First-principles data

r²SCAN+rVV10 gives the ligand transfer Cl* + SiI(CH3)3 → I* + SiCl(CH3)3, which hands I to a top Mg atom (originally bonded to 5 Cl) on MgCl2(10-14) (1.56 nm² cell) an iodine-magnesium distance in the transition-state geometry, for the bond that forms of 2.75 angstrom, a silicon-chlorine distance in the transition-state geometry, for the bond that forms of 2.58 angstrom, a silicon-iodine distance in the transition-state geometry, for the bond that breaks of 3.19 angstrom, a chlorine-magnesium distance in the transition-state geometry, for the bond that breaks of 2.59 angstrom and a ν_imag of the transition state (lower bound) of 116 cm⁻¹.